First-principles data

With DFT-r2SCAN, we obtain for MnNi4 (space group Immm, No. 71) an absorptive part of the interband relative permittivity at 3 eV of 13 and an absorptive part of the interband relative permittivity at 5 eV of 6.4.
With DFT-r2SCAN, we obtain for ZrTi3As2P2 (space group P3m1) an absorptive part of the interband relative permittivity at 0.5 eV of 46, an absorptive part of the interband relative permittivity at 0.75 eV of 40, an absorptive part of the interband relative permittivity at 1 eV of 34, an absorptive part of the interband relative permittivity at 1.25 eV of 28, an absorptive part of the interband relative permittivity at 1.5 eV of 24 and an absorptive part of the interband relative permittivity at 2 eV of 20.
Calculations on PtZn3 (space group Pmmn, No. 59) with DFT-r2SCAN yield an absorptive part of the interband relative permittivity at 0.5 eV of 50, an absorptive part of the interband relative permittivity at 0.75 eV of 45, an absorptive part of the interband relative permittivity at 1 eV of 42, an absorptive part of the interband relative permittivity at 1.25 eV of 30, an absorptive part of the interband relative permittivity at 1.5 eV of 24 and an absorptive part of the interband relative permittivity at 2 eV of 12.
Calculations on Mo3TiV8 (space group P3m1, No. 156) with DFT-r2SCAN yield an absorptive part of the interband relative permittivity at 3 eV of 21 and an absorptive part of the interband relative permittivity at 5 eV of 12.
Calculations on Au8CuIn2 (space group Immm, No. 71) with DFT-r2SCAN yield an absorptive part of the interband relative permittivity at 3 eV of 6.9 and an absorptive part of the interband relative permittivity at 5 eV of 4.6.
With r2SCAN+rVV10, we obtain for ordered La2PTe0.5S0.5 (space group P2/m, No. 10) an absorptive part of the interband relative permittivity at 3 eV of 4.9 and an absorptive part of the interband relative permittivity at 5 eV of 8.1.
With DFT-r2SCAN, we obtain for AgCaGeY (space group F-43m, No. 216) an absorptive part of the interband relative permittivity at 3 eV of 13 and an absorptive part of the interband relative permittivity at 5 eV of 5.1.
Calculations on Sr6Ag2Ga (space group Fmmm) with DFT-r2SCAN yield an absorptive part of the interband relative permittivity at 0.5 eV of 87, an absorptive part of the interband relative permittivity at 0.75 eV of 36, an absorptive part of the interband relative permittivity at 1 eV of 21, an absorptive part of the interband relative permittivity at 1.25 eV of 18, an absorptive part of the interband relative permittivity at 1.5 eV of 15 and an absorptive part of the interband relative permittivity at 2 eV of 7.5.
With DFT-r2SCAN, we obtain for HfInMnTi (space group P4mm, No. 99) an absorptive part of the interband relative permittivity at 0.5 eV of 26, an absorptive part of the interband relative permittivity at 0.75 eV of 42, an absorptive part of the interband relative permittivity at 1 eV of 38, an absorptive part of the interband relative permittivity at 1.25 eV of 28, an absorptive part of the interband relative permittivity at 1.5 eV of 20 and an absorptive part of the interband relative permittivity at 2 eV of 21.
Calculations on Al3CuRh4 (space group R-3m, No. 166) with DFT-r2SCAN yield an absorptive part of the interband relative permittivity at 0.5 eV of 27, an absorptive part of the interband relative permittivity at 0.75 eV of 24, an absorptive part of the interband relative permittivity at 1 eV of 24, an absorptive part of the interband relative permittivity at 1.25 eV of 25, an absorptive part of the interband relative permittivity at 1.5 eV of 22 and an absorptive part of the interband relative permittivity at 2 eV of 16.
With DFT-r2SCAN, we obtain for CoIr3 (space group Pm-3m, No. 221) an absorptive part of the interband relative permittivity at 3 eV of 15 and an absorptive part of the interband relative permittivity at 5 eV of 7.7.
With DFT-r2SCAN, we obtain for AuC2Nb4Zn (space group P-6m2, No. 187) an absorptive part of the interband relative permittivity at 0.5 eV of 44, an absorptive part of the interband relative permittivity at 0.75 eV of 46, an absorptive part of the interband relative permittivity at 1 eV of 38, an absorptive part of the interband relative permittivity at 1.25 eV of 35, an absorptive part of the interband relative permittivity at 1.5 eV of 23 and an absorptive part of the interband relative permittivity at 2 eV of 21.